Simulation summary

## Li<sub>2</sub>AcPuO<sub>6</sub> (R-3, no. 148)
r2SCAN results
NN Li–O separation: 1.96 Å
NN Pu–O separation: 2.00 Å
NN Ac–O separation: 2.51 Å

## Ni<sub>2</sub>Pt (Fmm2, no. 42)
r2SCAN results
absolute local spin moment on Pt including SOC: 0.36 μ_B
total spin moment (SOC included): 1.98 μB per formula unit